DFT results

Q: What does r2SCAN+rVV10 give for initially bare diamond(100), with symmetric dimers (2×1), after adsorbing 7.9 HCl per nm² (1.01 nm² cell) (remark: from a provisional projection; r2SCAN+rVV10's magnetism here may be an artefact)?
A: The ⟨ICOHP⟩ of intact C–C back bonds, before modification, surface C sites taking up 1 added Cl is -12.84 eV and the ⟨ICOHP⟩ of intact C–C backbonds, after modification, surface C with 1 added Cl is -10.10 eV.